Calculated properties

crystal & case & method & remark & intrinsic-atomic-orbital (IAO) charge of O (ground state) [e] \\
\hline
HfO2/SiO2 on Si(001) (model 2) & O atom (bonded to 2 Si at 1.60 to 1.61 Å with an angle of 140°; 1.9 Å into the amorphous SiO2 from the SiO2/HfO2 interface nearest the channel's upper face) in a stack & HSE06 & one small model of the interface & -0.91 \\